First-principles data

ligand substitution reaction [Fe(H₂O)₆]³⁺ + CH₅N → [Fe(CH₅N)(H₂O)₅]³⁺ + H₂O in water, ligand, in any protonation state: methylamine / ωB97M-V/SMD//B3LYP-D4 with no outer waters (remark: this method missed its lab check; the method's mean absolute error on like measurements is 8.1 log units) / log10 of the binding constant at 25 °C: 6.6 / standard Gibbs energy of reaction at 25 °C: -37.9 kJ/mol
the aqueous equilibrium [Ni(H2O)6]²⁺ + C4H4NO2⁻ ⇌ [Ni(C4H4NO2)(H2O)5]⁺ + H2O, ligand, in any protonation state: succinimidate / r²SCAN-D4/SMD//B3LYP-D4 with 12 explicit outer waters (remark: the same calculation in ωB97M-V/SMD missed its lab check; the method's mean absolute error on like measurements is 1.9 log units; a structure keeps a stray imaginary mode) / log10 of the binding constant at 25 °C: 8.0